First-principles data

crystal & space group & case & measured & functional & remark & result \\
\hline
monoclinic AgZnGaS₃ & Cm & biaxial ε∥ = -2%, (001) plane & - & HLE17 & - & harmonic average of the effective mass of holes over crystal directions 1.229 m₀ \\
cubic Sc₃BiN & Pm-3m & lattice parameters set to Sc₃InN values & - & PBEsol & - & calculated E_gap 0.00 eV \\
monoclinic Y₂Si₂Se₇ & C2/m & - & - & PBEsol & - & transverse sound velocity vt of the polycrystalline aggregate 1.979 km s⁻¹; Debye characteristic temperature from elastic data 218.8 K \\
cubic perovskite BaMoO3 & Pm-3m & - & shear modulus = 94 GPa (cubic perovskite) & SevenNet-l3i5 (machine-learned potential) & - & Voigt–Reuss–Hill shear modulus 30.60 GPa; Hill Young's modulus EH 85.85 GPa; elastic stiffness constant C11 170.2 GPa; elastic stiffness constant C12 135.3 GPa; elastic stiffness constant C44 44.52 GPa; Voigt-Reuss-Hill Poisson ratio ν_VRH 0.403 \\
trigonal InGaP₂ & P3m1 & biaxial ε∥ = -1.5%, (0001) plane & - & r2SCAN & - & atomic volume 22.4 Å³/atom \\
rhombohedral LuBiO₂ & R-3m & ε = +1.5% along [0001], all other strain components zero & - & r2SCAN & - & mean density of states in a window of roughly ±0.2 eV centred on EF 0.115 states/eV per atom; E_strain 2.946 meV atom⁻¹; axial stress under uniaxial loading (tensile positive) 3.994 GPa \\
cubic CrGa & Fd-3m & - & - & HSE06 & - & calculated E_gap 0.00 eV \\
Ir5InAl4 & P4/mmm & - & - & RPA@r²SCAN & - & formation enthalpy -0.83 eV atom⁻¹ \\
rhombohedral SnS₂ & R-3m & uniaxial [1-100] strain of -2.4% & - & LDA & - & atomic volume 22.1 Å³/atom \\
MgCdSn2O6 & R3 & - & - & r2SCAN & - & calculated E_gap 2.43 eV \\
hexagonal NaZnAs & P6₃/mmc & - & - & r²SCANh & - & calculated E_gap 1.43 eV \\
GaAl4N2As3 & I-4m2 & - & - & SG4 & - & B0 105 GPa \\
triclinic C₂₆H₁₈Se₂ & P-1 & under 0.5 GPa pressure & - & LDA & doubtful & harmonic average of the effective mass of holes over crystal directions 3.712 m₀ \\
monoclinic Rb₂K₂AgAuP₂ & Pm & biaxial ε∥ = +0.75%, (010) plane & - & WC & - & calculated E_gap 1.03 eV \\
NbCo4Al3 & I4/mmm & - & - & r²SCAN+rVV10 & - & mean density of states in a window of roughly ±0.2 eV centred on EF 0.281 states/eV per atom; spin polarization P close to the Fermi level 48.70 %; maximum spin magnetic moment on a single atom 0.755 Bohr magnetons \\
cubic K₂CaPbI₆ & Fm-3m & - & - & MACE-MPA-0 (machine-learned potential) & - & softest optical mode frequency at q = 0 (negative if unstable) -53.29 1/cm \\
rhombohedral Al₅Ga₃N₄As₄ & R3m & - & - & PET-MAD-S 1.6 (machine-learned potential) & - & formation enthalpy -0.52 eV atom⁻¹ \\
triclinic Fe₂Si₈As₃P₅ & P1 & P1 ordering, 53% unlike pairs & - & MS0 & - & calculated Eg^dir 1.538 eV \\
hexagonal Ta₆Bi₂P & P-62m & - & - & MACE-MPA-0 (machine-learned potential) & - & atomic volume 18.2 Å³/atom \\
rhombohedral Cu₂CrI₆ & R3 & - & - & LDA & - & magnetic moment per atom 0.29 μB/atom \\
trigonal Hg₃Cd₅S₇Se & P3m1 & - & - & PBE0@PBE & - & calculated Eg^dir 1.596 eV \\
BeRuSi & I4mm & - & - & r2SCAN & - & crystallographic density Dx 6.867 g/cm3; mean nearest-neighbour (NN) spacing 2.440 Å; length of lattice vector a 2.961 Å; unit-cell parameter c 7.621 Å; Ru-site bond length averaged over the 10 nearest neighbours 2.468 Å \\
AuAlSnSe4 & I-4 & - & - & HSE06 & - & formation enthalpy -0.52 eV atom⁻¹ \\
rhombohedral NiCr₂SnO₆ & R3 & - & - & AK13 & - & maximum spin magnetic moment on a single atom 2.989 Bohr magnetons \\